First-principles data

## delafossite LaCuO2
r2SCAN+D3(BJ) results
CBM effective mass: 0.72 mₑ

## GaBPSb [P3m1]
LDA results
CBM effective mass: 0.36 mₑ

## ordered ZnS0.5Te0.5 [R3m]
LDA results
CBM effective mass: 0.11 mₑ

## LaYNb2O8 [C2]
PBE results
remark: doubtful
CBM effective mass: 1.38 mₑ

## NaNCO [R3m], pressure: 5 GPa
LDA results
CBM effective mass: 0.58 mₑ

## nitratine (NaNO3) [R-3c]
SCAN results
CBM effective mass: 2.53 mₑ

## cadmium sulfide (CdS) [P6_3mc]
PBE+D3 results
CBM effective mass: 0.12 mₑ
expt.: CdS (phase not stated): electron mass 0.21 m_e (averaged effective mass)

## rubidium azide (RbN3) [P4/mmm], pressure: 12 GPa
LDA results
CBM effective mass: 0.54 mₑ